First-principles data

[r²SCAN+rVV10] initially bare Pt(111), after adsorbing 15.0 Cl per nm², reaction Cl(g) → Cl(surface), 0.80 nm² cell (remark: this method missed its lab check; a rebuilt layer, which a real surface needn't reach; r2SCAN+rVV10's magnetism here may be an artefact): integral reaction energy at this coverage, averaged from zero coverage = -2.48 eV
[LC-ωPBE] vacant O site near the interface of (001)-oriented monoclinic HfO2 on amorphous SiO2, 6.0 Å into the amorphous SiO2 from interface 1, total charge 0, reaction: Si-Si + a free H atom → Si• + H-Si, or a bridge of H (remark: one path at one site in one model; not checked against measurements): forward barrier height = 0.09 eV, backward barrier = 0.66 eV, energy of the final state relative to the initial state = -0.57 eV